PbZn₃Si₂Cl₁₈, sheet by LDA → valence band maximum below the vacuum level 7.67 eV
InSc₂N₃(101̄0) surface (P3̄m1, no. 164), 8.4 Å slab by GGA-PBEsol → valence band maximum below the vacuum level 3.73 eV